Computed values

Au1 In1 Sn1 (P4/nmm) | SevenNet-0 (machine-learned potential) | formation energy per atom: -0.22 eV per atom
B1 N2 Sb1 (P4̄m2) | PBEsol | formation energy per atom: 0.27 eV per atom